{"formula": "TlCuO", "sg": "I41/a", "case": "temperature: 900, bands: hse06, doping: 19", "xc": "r2SCAN's bands fitted to HSE06's (with spin-orbit coupling)", "signed HSE06+SOC energy gap of the underlying bands (negative = overlap) [eV]": 1.24}
{"formula": "Pd4GaTh2O3", "sg": "I4/mmm, #139", "xc": "DFT (r2SCAN)", "enthalpy of formation [eV atom⁻¹]": -2.18}
{"formula": "Cs2AgVSe4", "sg": "Ibam, #72", "xc": "hybrid DFT (HSE06)", "theoretical VBM–CBM gap [eV]": 1.68}
{"formula": "Ge2Si2BrCl", "sg": "P-3m1, #164", "case": "temperature: 300, bands: hse06, carriers: electrons, doping: 19", "xc": "strained cells' levels (r2SCAN, without spin-orbit coupling)", "electron DP constant [eV]": 5.4}
{"formula": "Nb7Bi(100) surface", "sg": "Pm-3, #200", "xc": "DFT (r2SCAN)", "surface formation energy [J m⁻²]": 2.02}
{"formula": "Zr(SeO3)2", "sg": "P2_1/c, #14", "xc": "r2SCAN+rVV10", "magnetic moment per atom [Bohr magnetons per atom]": 0.00}
{"formula": "half-Heusler HfIrBi", "xc": "r2SCAN+rVV10", "enthalpy of formation [eV atom⁻¹]": -0.70}
{"formula": "KGa3Al2SnP6(11-20) surface", "sg": "R3m, #160", "xc": "DFT (r2SCAN)", "surface formation energy [J m⁻²]": 0.85}
{"formula": "Ag3CdIn4(211) surface", "sg": "I4/mmm, #139", "xc": "r2SCAN+rVV10", "surface formation energy [J m⁻²]": 0.69}
{"formula": "LiGa3SnP4", "sg": "R3m", "case": "temperature: 300", "xc": "hybrid DFT (HSE06)", "BTE-predicted c-direction phonon thermal conductivity κph at 300 K in HSE06 [W/m·K]": 4.01}
{"formula": "Cu3TaTe2Se2", "sg": "F-43m, #216", "xc": "hybrid DFT (HSE06)", "theoretical minimum direct band gap [eV]": 2.33, "crystal density [g/cm3]": 6.35, "energy above the convex hull of competing phases [meV atom⁻¹]": 3}
{"formula": "Y6Bi5Te7", "sg": "Pmm2, #25", "xc": "r2SCAN+rVV10", "crystal density [g/cm3]": 7.76, "energy above the convex hull of competing phases [meV atom⁻¹]": 104, "cohesive energy [eV atom⁻¹]": 4.29, "DOS at EF [per eV per atom]": 0.35}
{"formula": "wurtzite GeC", "sg": "P6_3mc, #186", "xc": "hybrid DFT (HSE06)", "volume per atom [Å³ per atom]": 11.8}
{"formula": "Ti3Co2Zn", "sg": "Fd-3m, #227", "xc": "a learned potential, Reuss's bound at 300 K, on a structure that the potential relaxed and DFT didn't", "Reuss bulk modulus at 300 K from a machine-learning interatomic potential [GPa]": 143.5}
{"formula": "Mg2HfIr2Au", "sg": "P4/mmm", "xc": "phonons alone in r2SCAN, at 300 K", "electron mean free path λ at 300 K (r2SCAN) [nm]": 19.2}
{"formula": "Al3SiS6", "sg": "P-6", "xc": "DFT (r2SCAN)", "bulk modulus K [GPa]": 27}
{"formula": "La2Sn2O5S2", "sg": "I4/mmm, #139", "xc": "DFT (r2SCAN)", "elastic shear modulus [GPa]": 51, "Young's modulus (Y) [GPa]": 133}
{"formula": "LaO(O2)", "sg": "Cmcm, #63", "xc": "PBEsol, on the structure from r2SCAN+rVV10, of the electrons alone, at long wavelengths", "linear birefringence": 1.129, "refractive index n": 2.958}
{"formula": "MnSiP5", "sg": "P-1", "xc": "DFT (r2SCAN)", "crystal density [g/cm3]": 3.68, "energy above the convex hull of competing phases [meV atom⁻¹]": 69, "cohesive energy [eV atom⁻¹]": 3.78}
{"formula": "BaSr3Mn4O12", "sg": "P-3m1, #164", "xc": "r2SCAN+U", "bulk modulus K [GPa]": 139}
{"formula": "Bi2MoO6", "sg": "Pca21", "case": "temperature: 900, bands: hse06, carriers: electrons, doping: 19", "xc": "r2SCAN's bands fitted to HSE06's (with spin-orbit coupling)", "band gap used in the calculation (HSE06 with spin-orbit coupling) [eV]": 3.20}
{"formula": "RbBa4(AsO4)3", "sg": "P63", "xc": "r2SCAN0", "theoretical minimum direct band gap [eV]": 6.14, "crystal density [g/cm3]": 4.60, "energy above the convex hull of competing phases [meV atom⁻¹]": 55}
{"formula": "HgCdTe2(101) surface", "sg": "I-42d, #122", "xc": "DFT (r2SCAN)", "surface formation energy [J m⁻²]": 0.29}
{"formula": "γ-GaSe", "xc": "r2SCAN+rVV10", "magnetic moment per atom [Bohr magnetons per atom]": 0.00}